Calculated properties

Crystal & Space group & Functional & Result \\
\hline
CN$_2$Zr$_6$ & P-31m & r2SCAN+SOC & density of states within about 0.2 eV of the Fermi energy 0.926 states/eV per atom \\
Ir5Sn7 & I4mm & rev-vdW-DF2 & density of states within about 0.4 eV of the Fermi energy 0.393 states/eV per atom \\